Calculated properties

amorphous InGaZnO₄, Zn atom (bonded to 4 O at 1.91 to 2.05 Å), pristine structure from quench run 8; r²SCAN (remark: such values missed their lab check; a learned potential made the glass); zinc-67 quadrupolar coupling C_Q: 21.0 MHz; EFG asymmetry parameter η: 0.33